With DFT-PBEsol, we obtain for Ti2V6SiGe3 (No. 5) a calculated band gap of 0.00 eV.
Calculations on Sr3NiN2O (No. 123) (lattice fixed to that of Ba3NiN2O) with DFT-r2SCAN yield a maximum atom-resolved spin moment of 1.112 Bohr magnetons.
With DFT-r2SCAN, we obtain for Cu2Nb2SeS5 (No. 8) an electronic DOS in a window of about ±0.2 eV centered on the Fermi energy of 0.058 states/eV per atom.
With rVV10, we obtain for C6H12 (No. 14) an electron effective mass of 2.11 m0.